First-principles data

r2SCAN with HSE06 band edges predicts that a gallium-on-aluminum antisite (Ga_Al) in GaAlN2 (space group Pmc2_1, #26) (in the growth that favours it most) has a midgap formation energy of 0.09 eV.
r2SCAN with HSE06 band edges gives Ga on Sr's site in SrGa2O4 (space group P21/c) (site 4e at 0.46 0.74 0.15) a (+/0) CTL above the VBM of 3.55 eV, a (+/0) CTL below the CBM of 1.38 eV, a (0/−) CTL above the VBM of 3.70 eV and a (0/−) CTL below the CBM of 1.23 eV.
r²SCAN predicts that the (101) face of Zr4CN (space group I4_1md, #109) (a half layer of N termination above Zr and Zr2N and, on the other side, a half layer of N termination above Zr and Zr2C) has an average surface formation energy of 2.06 J m⁻² and an average of the principal surface stresses (mean of both faces, tension positive) of 0.9 N/m.
r²SCAN gives the (010) face of wurtzite-stannite Cu2CdGeS4 (2 S termination above 2 Cu, from the bulk band edges) a VBM depth below vacuum of 5.19 eV.
r²SCAN gives the (10-10) surface of Bi6WO12 (space group R-3) (ending in Bi over BiO (out of BiO2), half a plane of O, O (out of BiO2) and BiO2, from the bulk band edges) a VBM depth below vacuum of 4.76 eV.
r2SCAN+rVV10 with HSE06 band edges predicts that an aluminum-for-tellurium substitution (Al_Te) in TeO2 (space group C2/c, #15) (remark: further charges may be stable) has a free-to-bound emission linewidth at 300 K (electron capture in charge state 0) of 0.77 eV.
r²SCAN gives a self-trapped hole in InNbO4 (space group P2/c) a trapping energy E_trap of 0.57 eV, a level position above the VBM of 1.67 eV, a structural distortion energy ΔE_dist of 1.10 eV and a barrier height for site-to-site hopping of 0.15 eV.
r2SCAN+rVV10 with HSE06 band edges gives the germanium vacancy (V_Ge) in chalcopyrite MgGeSb2 (remark: further charges may be stable) a zero-phonon line for electron capture in charge state -1 of 0.65 eV, a lattice reorganization energy λ (e⁻ capture, initial q = -1) of 0.36 eV, a mean phonon energy E_ph for capture of an electron by the -1 charge state of 14 meV and a classical barrier height E_b for radiationless electron capture at defect charge -1 of 0.06 eV.
r2SCAN with HSE06 band edges predicts that the silver vacancy (V_Ag) in AgMgAsO4 (space group I-4, #82) (in equilibrium with the phases into which the crystal would decompose) (remark: further charges may be stable) has a midgap formation energy of 0.77 eV.
r2SCAN with HSE06 band edges predicts that the aluminum vacancy (V_Al) in Al2MoO6 (space group P4_2/mnm, #136) has a (+/2−) CTL above the VBM of 0.68 eV, a (+/2−) CTL below the CBM of 1.53 eV, a (2−/3−) CTL above the VBM of 0.73 eV and a (2−/3−) CTL below the CBM of 1.48 eV.
r2SCAN with HSE06 band edges gives B on Si's site in Ca5Si2O8(CO3) (space group P21/c) (site 4e at 0.44 0.22 0.37, in the growth that favours it most) a formation energy (charge +1, Fermi level at VBM) of 1.17 eV, a formation energy (charge 0, Fermi level at VBM) of 1.56 eV and a formation energy (charge -1, Fermi level at VBM) of 2.97 eV.
r²SCAN gives the (10-10) surface of MoIr3 (space group P63/mmc) (ending in 2 Ir over MoIr) an out-of-plane displacement of outer iridium atoms (positive away from the slab centre) of -0.13 Å.
r2SCAN+rVV10 predicts that the (001) face of HgCd3Te4 (space group P-4m2, #115) (a half layer of Hg termination above Te) has an out-of-plane displacement of outer mercury atoms (positive away from the slab centre) of -1.43 Å.
r²SCAN gives the (001) face of BaUTiO6 (space group P2_1/c, #14) (O termination above TiO) a surface energy of 0.91 J m⁻².
r²SCAN gives the (110) face of MnAuSn (space group F-43m, #216) (MnAuSn termination above MnAuSn) an out-of-plane displacement of outer manganese atoms (positive away from the slab centre) of -0.17 Å, an out-of-plane displacement of outer gold atoms (positive away from the slab centre) of -0.11 Å and an out-of-plane displacement of outer tin atoms (positive away from the slab centre) of 0.24 Å.
HSE06 gives a random mixed crystal of Cu2ZnSiSe2S2 (space group Pmn2_1, #31) a theoretical band gap with SOC of 2.14 eV and a theoretical band gap bowing parameter of 0.12 eV.
HSE06 gives a native fluorine interstitial paired with a native fluorine interstitial (F_i–F_i) in CaF2 (space group Fm-3m, #225) (remark: another spin is within 0.1 eV) a total magnetisation (charge state +1) of 3 μ_B.
r2SCAN+rVV10 gives the (010) surface of Ba2TiS4 (space group Pnma) (ending in S over Ba2TiS2, from the bulk band edges) a VBM depth below vacuum of 5.95 eV.
r²SCAN predicts that the (10-10) face of ScMgAu2Zn2 (space group P-3m1, #164) (AuZn termination above ScMg) has an electron work function of 4.41 eV.
r2SCAN+U gives the (011) face of BaNd2CoO5 (space group Immm, #71) (a half layer of Ba termination above O) an out-of-plane displacement of outer barium atoms (positive away from the slab centre) of -0.31 Å.
r²SCAN gives the (100) face of Ca2BN2H (space group Pnma, #62) (Ca termination above H) a surface energy of 1.06 J m⁻².
r²SCAN gives the (11-1) surface of Rb8ZrMo6O24 (space group C2/m) (ending in half a plane of O over O) a half the trace of the surface stress tensor (tensile positive) of -0.1 N/m.
HSE06 predicts that a samarium-for-potassium substitution (Sm_K) in K3(SeO4)F (space group I4/mcm, #140) (site 8h at 0.19 0.69 0) (remark: further charges may be stable; 4f levels left out) has a (2+/0) CTL above the VBM of 4.06 eV and a (2+/0) CTL below the CBM of 2.15 eV.
r2SCAN with HSE06 band edges predicts that a native barium interstitial (Ba_i) in BaAgP3O9 (space group P2_12_12_1, #19) (remark: further charges may be stable) has a no. of unpaired electrons for defect charge +2 of 0.00, a no. of unpaired electrons for defect charge +1 of 1 and a no. of unpaired electrons for defect charge 0 of 0.00.